Ba2AuCu (space group P4/mmm) | LDA | computed energy band gap 0.00 eV
K2TiRuC6 (space group Fm-3m) | SevenNet-0 (machine-learned potential) | bulk modulus 126 GPa
4H-ZnS (space group P63mc), +1% uniaxial strain along [11-20] | PET-MAD-S 1.6 (machine-learned potential) | energy relative to the unstrained structure 0.499 meV/atom | uniaxial normal stress (compression negative) 0.864 GPa
HfSb2 (hafnium diantimonide) (space group I4/mcm) | HSE | computed energy band gap 0.00 eV